We ran PBEsol on a (010)-oriented orthorhombic Ca6AgGa5 surface in Cmmm, orthorhombic (t_film = 15.3 Å) (remark: doubtful: the cells may differ in a second way, such as a distortion that only some of them made, so their differences needn't come from the stated change) and found that its work function is 3.2 eV.

We ran MS-B86bl on a sheet of NbSeTe in R3m (2 layers) (remark: doubtful) and found that its work function is 5.2 eV.

When the (11-20) surface of Ca2NiCu in R3m (8.1 Å film) is calculated with mBEEF, the work function is 3.0 eV.

When a (100)-oriented tetragonal Hf4CoBi2 surface in I4/mcm, tetragonal (t_film = 10.9 Å) is calculated with PBEsol, the work function is 4.2 eV.

We ran vdW-DF3-opt1 on a (010)-oriented orthorhombic Cu2SiSe3 surface in Imm2, orthorhombic (t_film = 11.5 Å) (remark: doubtful) and found that its work function is 4.6 eV.

We ran r²SCAN on a (110)-oriented tetragonal Mn4FePtNi4 surface in P4/m, tetragonal (t_film = 14.1 Å) and found that its work function is 3.8 eV.

When a (110)-oriented tetragonal Mg5Sc4 surface in I4/mmm, tetragonal (t_film = 13.3 Å) is calculated with HSE06, the work function is 3.3 eV.

We ran r²SCAN+D3(BJ) on a (10-10)-oriented hexagonal Ca2Mg3Ir surface in P63/mmc, hexagonal (t_film = 10.2 Å) and found that its work function is 2.9 eV.

When a (100) film of YbAu2Si2 (about 11 Å thick, with Pt for the outermost Au) is calculated with PBEsol, the work function is 4.3 eV.

When a (110)-oriented tetragonal Ti2TaMn surface in P4/mmm, tetragonal (t_film = 4.2 Å) is calculated with rev-vdW-DF2, the work function is 4.4 eV.

When a (010)-oriented orthorhombic TiRu3Al2 surface in Cmmm, orthorhombic (t_film = 19.0 Å) is calculated with PBEsol, the work function is 4.8 eV.

We ran PBEsol on a (001)-oriented tetragonal Ti2Mo surface in I4/mmm, tetragonal (t_film = 18.9 Å) and found that its work function is 3.5 eV.

We ran PBEsol+D3 on a (100)-oriented tetragonal In2BP3 surface in I-4m2, tetragonal (t_film = 5.6 Å) (remark: doubtful) and found that its work function is 4.9 eV.

We ran HSE12s on a sheet of NbMo4SSe9 in Cm (1 layer) (remark: doubtful) and found that its work function is 5.8 eV.

When a free-standing 2D crystal of monoclinic Ta2NbMo2S10 in Cm, monoclinic (1L nanosheet) is calculated with r²SCAN+D3(BJ), the work function is 6.0 eV.

We ran PBEsol on a (10-10)-oriented trigonal Sc3Pd2Cu surface in P-3m1, trigonal (t_film = 11.9 Å) and found that its work function is 3.4 eV.